{"formula": "reaction Zn(C2H5)(acac)* → Zn(acac)* + C2H5* on Ru(0001)", "case": "acac: acetylacetonate", "xc": "optB88-vdW//rev-vdW-DF2", "remark": "the same calculation in rev-vdW-DF2 missed its lab check", "activation barrier from the adsorbed reactant [eV]": 0.28, "energy of the transition state relative to the gas-phase reactant [eV]": -2.18}
{"formula": "H-H bond scission in adsorbed H2 to give 2 H* on Rh(111)", "xc": "rev-vdW-DF2", "remark": "this method missed its lab check; it probably has a faster way to split", "activation barrier from the adsorbed reactant [eV]": 0.02, "energy of the transition state relative to the gas-phase reactant [eV]": -0.45}
{"formula": "RuCl* dissociation to Ru* and Cl* on the Al-terminated RuAl(100) surface", "xc": "RPBE//rev-vdW-DF2", "activation barrier from the adsorbed reactant [eV]": 0.64}
{"formula": "the reaction NH* → H* + N* on Si-terminated hexagonal MoSi2(10-11)", "xc": "RPBE//rev-vdW-DF2", "activation barrier from the adsorbed reactant [eV]": 1.41}
{"formula": "CH3CHC(C)O(a) → CH2CHC(C)O(a) + H(a) on the Mo(321) facet", "xc": "RPBE//rev-vdW-DF2", "activation barrier from the adsorbed reactant [eV]": 0.48}
{"formula": "COOH(ads) → CO2(ads) + H(ads) on Si-terminated C54-phase TiSi2(111)", "xc": "rev-vdW-DF2", "remark": "this method missed its lab check", "activation barrier from the adsorbed reactant [eV]": 0.83}
{"formula": "bond-breaking step that turns adsorbed Al(CH3)2F into adsorbed Al(CH3)2 plus fluorine adatom on Al/Ir-terminated IrAl(110)", "xc": "optB88-vdW//rev-vdW-DF2", "remark": "the same calculation in rev-vdW-DF2 missed its lab check", "activation barrier from the adsorbed reactant [eV]": 1.20, "energy of the transition state relative to the gas-phase reactant [eV]": -0.81}
{"formula": "bond-breaking step that turns adsorbed SiCl4 into adsorbed SiCl3 plus chlorine adatom on Ni/Si-terminated NiSi(111)", "xc": "optB88-vdW//rev-vdW-DF2", "remark": "the same calculation in rev-vdW-DF2 missed its lab check", "activation barrier from the adsorbed reactant [eV]": 0.55, "energy of the transition state relative to the gas-phase reactant [eV]": 0.03}
{"formula": "CHNH2* dissociation to CHNH* + H* over ε-TaN(10-11) with N termination", "xc": "optB88-vdW//rev-vdW-DF2", "remark": "the same calculation in rev-vdW-DF2 missed its lab check", "activation barrier from the adsorbed reactant [eV]": 0.79}
{"formula": "the reaction SiCl3CH3* → SiCl2CH3* + Cl* on Si-terminated NiSi2(111)", "xc": "optB88-vdW//rev-vdW-DF2", "remark": "the same calculation in rev-vdW-DF2 missed its lab check", "activation barrier from the adsorbed reactant [eV]": 0.65, "energy of the transition state relative to the gas-phase reactant [eV]": 0.12}
{"formula": "the reaction CCHCHCHC* → CHCHCHC* + C* on Al/Sc-terminated Al3Sc(111)", "xc": "RPBE//rev-vdW-DF2", "activation barrier from the adsorbed reactant [eV]": 1.53}
{"formula": "reaction SiH2N(C(CH3)(NCH3))(CH3)* → Me-amd* + SiH2* on Sc/Si-terminated ScSi(010) (axes c < a < b)", "case": "Me-amd: N,N'-dimethylacetamidinate", "xc": "rev-vdW-DF2", "remark": "this method missed its lab check; the program warned about an electronic state", "activation barrier from the adsorbed reactant [eV]": 0.04}
{"formula": "the reaction HCHO* → CH2* + O* on Pt(111)", "xc": "r2SCAN+rVV10//rev-vdW-DF2", "remark": "the same calculation in rev-vdW-DF2 missed its lab check", "activation barrier from the adsorbed reactant [eV]": 1.54, "energy of the transition state relative to the gas-phase reactant [eV]": 0.50}
{"formula": "Ir(CH2CHCH2)2(CH2CCH2)* fragmentation step giving Ir(CH2CHCH2)2* + CH2CCH2* on an Ir(111) slab", "xc": "optB88-vdW//rev-vdW-DF2", "remark": "the same calculation in rev-vdW-DF2 missed its lab check; only an estimate, as no saddle converged; further bonds break past the saddle", "activation barrier from the adsorbed reactant [eV]": 0.05}
{"formula": "CH2CHCCH(a) → CH2CHCC(a) + H(a) on the Cu(111) facet", "xc": "optB88-vdW//rev-vdW-DF2", "remark": "the same calculation in rev-vdW-DF2 missed its lab check", "activation barrier from the adsorbed reactant [eV]": 1.50, "energy of the transition state relative to the gas-phase reactant [eV]": 0.17}
{"formula": "surface reaction CH2NH2* → CHNH2* + H* on the Si-terminated PtSi(011) surface (axes b < a < c)", "xc": "rev-vdW-DF2", "remark": "this method missed its lab check", "activation barrier from the adsorbed reactant [eV]": 1.09}
{"formula": "the reaction CH3C(CH2)O* → CH3C(CH)O* + H* on N/Ti-terminated TiN(100)", "xc": "RPBE//rev-vdW-DF2", "activation barrier from the adsorbed reactant [eV]": 1.27}
{"formula": "surface reaction SiICH2CHCH2* → SiCH2CHCH2* + I* on the Ni-terminated δ-Ni2Si(100) surface (axes b < a < c)", "xc": "RPBE//rev-vdW-DF2", "activation barrier from the adsorbed reactant [eV]": 0.04}
{"formula": "MoO(NH3)(ad) → Mo(NH2)(OH)(ad) step on the Mo/N termination of β-Mo2N(001)", "xc": "RPBE//rev-vdW-DF2", "activation barrier from the adsorbed reactant [eV]": 1.20}
{"formula": "splitting of chemisorbed SiHCl3 into adsorbed SiHCl2 and a chlorine adatom on Si-terminated CoSi2(111)", "xc": "rev-vdW-DF2", "remark": "this method missed its lab check", "activation barrier from the adsorbed reactant [eV]": 1.02, "energy of the transition state relative to the gas-phase reactant [eV]": 0.63}
{"formula": "the reaction Ta(C2H5)(CH3)3Cl* → Ta(C2H4)(CH3)3Cl* + H* on Al-terminated Al3Ta(110)", "xc": "optB88-vdW//rev-vdW-DF2", "remark": "the same calculation in rev-vdW-DF2 missed its lab check; the barrier may be far too high, as the path may not begin at the reactant's lowest pose; further bonds break past the saddle", "activation barrier from the adsorbed reactant [eV]": 0.88}
{"formula": "bond-breaking step that turns adsorbed CoH(PF3)4 into adsorbed Co(PF3)4 plus hydrogen adatom on Al/Co-terminated CoAl(110)", "xc": "optB88-vdW//rev-vdW-DF2", "remark": "the same calculation in rev-vdW-DF2 missed its lab check", "activation barrier from the adsorbed reactant [eV]": 0.29, "energy of the transition state relative to the gas-phase reactant [eV]": -0.44}
{"formula": "decomposition CH3CH(CH)CH3* → CH3CH(C)CH3* + H* over Al-terminated γ-TiAl(110)", "xc": "RPBE//rev-vdW-DF2", "activation barrier from the adsorbed reactant [eV]": 0.47}
{"formula": "reaction Hf(cyclo[CCHCHCHCH])* → Hf* + cyclo[CCHCHCHCH]* on Si-terminated HfSi(210) (axes b < c < a)", "xc": "optB88-vdW//rev-vdW-DF2", "remark": "the same calculation in rev-vdW-DF2 missed its lab check", "activation barrier from the adsorbed reactant [eV]": 2.61}